First-principles data

At the r2SCAN+D4 level, triclinic CH3O2N (P-1) shows a net magnetic moment μ of 0.00 μ_B/atom.
At the GGA-PBEsol level, tetragonal Al2BaSi2 (I4/mmm) shows a net magnetic moment μ of 0.00 μ_B/atom.
According to r2SCAN+U, rhombohedral FeLa2LiO6 (R-3) has a net magnetic moment μ of 0.00 μ_B/atom.
According to r2SCAN+rVV10, monoclinic BrCdNO3 (Pc) has a net magnetic moment μ of 0.00 μ_B/atom.
At the r2SCAN+rVV10 level, InGeBr3 (R3c) shows a net magnetic moment μ of 0.00 μ_B/atom.
According to r2SCAN+D4, orthorhombic antimony(III) oxyfluoride (SbOF) (Pca21) has a net magnetic moment μ of 0.00 μ_B/atom.
According to r2SCAN+rVV10, Si3Cl4F4 (P1) has a net magnetic moment μ of 0.00 μ_B/atom.
According to r2SCAN+rVV10, cubic RhSbSe (P213) has a net magnetic moment μ of 0.00 μ_B/atom.